Simulation summary

r2SCAN gives Sm2MgPtO6 (space group P21/c) (remark: 4f levels left out) a calculated Eg of 2.60 eV.